{"compound": "Ta4CN3", "space_group": "P-6m2, No. 187", "system": "(11-20) face, thickness t = 5.9 Å", "method": "GGA-PBEsol", "remark": "doubtful", "mean density of states in a window of roughly ±0.2 eV centred on EF [states/eV per atom]": 0.561}
{"compound": "Cs2NH5", "space_group": "Cm", "system": "(010) surface, 8.8 Å film", "method": "GGA-PBEsol", "ionization energy [eV]": 3.2}
{"compound": "RaF2", "space_group": "Fm-3m, No. 225", "system": "(111) face, thickness t = 11.0 Å", "method": "HISS", "ionization energy [eV]": 9.2}
{"compound": "AgCo3Ir2", "space_group": "P3m1, No. 156", "system": "(11-20) face, thickness t = 5.3 Å", "method": "GGA-PBEsol", "⟨dNN⟩ [Å]": 2.414, "slab thickness between the outermost nuclei [Å]": 4.422, "smallest interatomic separation [Å]": 2.285}